First-principles data

When an N atom (bonded to 3 F) of intact adsorbed NF3 on clean monoclinic HfO₂(001) surface (θ = 0.95 nm⁻²) is calculated with r2SCAN+rVV10 (remark: the surface is metastable, as it has a lower form; at best metastable, as a reacted form is lower), the min. N-F bond distance is 1.34 angstrom, the longest N–F bond is 1.53 angstrom and the height relative to the topmost heavy atom of the surface before adsorption is 1.8 angstrom.